Computed values

## lone C adatom on otherwise adsorbate-free α-Al₂O₃(0001)
r2SCAN+rVV10 results
shortest distance to an O atom at the transition state of the lowest-barrier hop: 1.74 Å
adatom height at the transition state of the easiest hop, relative to the clean surface's outermost atom: 1.29 Å
Bader charge at the saddle point for the most favorable hop: -0.35 e
absolute Hirshfeld spin moment of the adatom at the saddle point of the easiest hop: 0.01 μB

## CH₂CCHC on Al-terminated θ-CuAl₂(001)
rev-vdW-DF2 results
remark: the surface itself rearranges
net adsorbate charge (Bader partitioning of the electron density): -3.16 e
work-function difference between the surface with and without the adsorbate, one adsorbate per 1.46 nm²: -0.09 eV
highest unscaled harmonic adsorbate frequency ω_max: 2965 cm^-1